DFT results

compound & symmetry & case & method & remark & result & experiment \\
\hline
Sc$_4$C$_3$ & I$\bar{4}$3d, No. 220 & - & diffusion Monte Carlo on cohesion (with LDA's fixed nodes, against r²SCAN) & - & DMC correction to E$_{coh}$ -0.19 eV/atom & - \\
InLiK$_2$F$_6$ & Fm$\bar{3}$m, No. 225 & - & DFT-r2SCAN & - & magnetic moment 0.00 μ_B/atom & - \\
(021) OsGd$_3$ surface & Pnma, No. 62 & - & DFT-r2SCAN & - & E$_{vac}$ − E$_F$ 2.89 eV & - \\
CoBaF$_4$ & Cmc2$_1$, No. 36 & - & DFT-r2SCAN & - & magnetic moment 0.00 μ_B/atom & - \\
cryolite-type potassium hexafluoroyttrate & P2$_1$/c, No. 14 & - & r²SCAN+rVV10 & - & calculated density 2.94 g/cc; energy relative to the most stable decomposition products 34 meV/atom; cohesive energy 4.84 eV/atom & - \\
BeB$_2$C$_2$ & Pmmn, No. 59 & - & r²SCAN+rVV10 & - & incompressibility 204 GPa & - \\
aluminium antimonide (AlSb) & - & - & DFT-HSE06 & - & computed band-gap energy 1.76 eV & band gap 1.6 eV (300 K) \\
VHfF$_6$ & Fm$\bar{3}$m, No. 225 & - & DFT-r2SCAN & the magnetic order is undecided & largest atom-resolved magnetic moment 2.25 Bohr magnetons; magnetic polarization J 0.26 T & - \\
CoSc & Pm$\bar{3}$m, No. 221 & double counting: fixed, bands: pbesol, kelvin: 600 & PBEsol+DMFT at 600 K with a fixed double counting & - & smaller of the magnetic-ion shares of the valence and conduction band edge states in DMFT, taken as 0 when no gap exists or a wide band sets it 0.00 % & - \\
CeGa₂H₂ & P-3m1 & - & DFT-r2SCAN & - & V/N 14.1 A^3/atom & - \\
ZnVO3 & C2/c & - & r²SCAN+U & the magnetic order is undecided & magnetic moment 0.20 μ_B/atom & - \\
cubic vacancy-ordered double perovskite rubidium hexaiodostannate(IV) & - & - & DFT-HSE06 & - & computed band-gap energy 0.68 eV & - \\